{"compound": "CoCl2", "system": "neutral Co vacancy in a sheet, 36-atom cell, Cl-rich", "method": "DFT-PBE", "ΔE_f [eV]": -0.57}